Calculated properties

formula & symmetry & system & method & remark & result & lab value \\
\hline
Mn4FePt3 & Pmmm & - & GGA-PBEsol & - & density of states within about 0.4 eV of the Fermi level 0.846 states/eV per atom; spin polarisation near the Fermi level 30.04 %; largest spin moment on one atom 3.606 μB & - \\
tetragonal Ti₃In & P4/mmm & - & r²SCAN & - & density of states within about 0.4 eV of the Fermi level 1.290 states/eV per atom & - \\
monoclinic Cd₃Zn₅S₅Se₃ & Cm & neutral Cu in an interstitial position (Cuᵢ), calculated in a cell of 32 atoms & HSE & - & theoretical widest gap near the Fermi level 1.822 eV; theoretical gap between filled and empty levels 0.000 eV & - \\
orthorhombic BaPd₂PSb & Fmmm & S on the P site (S_{P}), 1/6 substitution & PET-OMat-S (machine-learned potential) & - & substitution energy -0.18 eV & - \\
Ti2Co3Si & P63/mmc & (10-10) surface, 8.3 Å film & r²SCAN & - & mean distance to the nearest neighbour 2.396 Å; distance between the film's outermost nuclei 7.070 Å; shortest distance between two atoms 2.264 Å & - \\
hexagonal Y₅Ge₃ & P6₃/mcm & - & r²SCAN & - & lattice constant a 8.493 Å; lattice constant c 6.439 Å & a = 8.47, c = 6.35 Å (hexagonal) \\
cubic NH₄At & P4̄3m & - & SG4 & - & hole mass (harmonic mean over directions) 0.778 m_e & - \\
rhombohedral MgZn₆Te₇ & R3m & neutral Zn vacancy (V_{Zn}) (site 6 of 6), calculated in a cell of 42 atoms & vdW-DF-cx & doubtful & theoretical widest gap near the Fermi level 1.063 eV & - \\
tetragonal ZrScTi₂Ni₈Al₄ & I4/mmm & - & v2-sregTM & - & theoretical band gap 0.00 eV & - \\
tetragonal CoPd₂(001) surface & I4/mmm & 5.5 Å slab & GGA-PBEsol & - & net magnetic moment 0.94 μB/atom & - \\
monoclinic NiV₂Se₆ & C2/m & two-dimensional crystal, 2-layer-thick film & vdW-DF-cx & - & work function 5.23 eV & - \\
Hf4FeSi & P4/mcc & (101) surface, 8.2 Å film & DFT-LDA & - & density of states within about 0.2 eV of the Fermi level 1.120 states/eV per atom & - \\
rhombohedral YHfN₂(112̄0) surface & R3̄m & 9.8 Å slab & HSE & doubtful & density of states within about 0.2 eV of the Fermi level 0.272 states/eV per atom & - \\
HfTeH2 & R3m & (11-20) surface, 10.6 Å film & HSE & - & electron affinity 3.54 eV & - \\
tetragonal ZrBi(101) surface & P4/nmm & 13.4 Å slab & r²SCAN & - & work function 3.42 eV & - \\
CoCu4Al5 & C2/m & (100) surface, 5.0 Å film & r²SCAN+rVV10 & - & density of states within about 0.2 eV of the Fermi level 0.504 states/eV per atom & - \\